| Crystal | System | Theory | Remark | q<sub>IAO</sub>(Y) in the ground state [e] |
|---|---|---|---|---|
| a-Y<sub>2</sub>O<sub>3</sub> on a-SiO<sub>2</sub> | Y atom (bonded to 5 O at 2.14 to 2.32 Å; 2.1 Å into the amorphous Y2O3 from the interface) in a stack | HSE06 | one small model of the interface | 1.26 |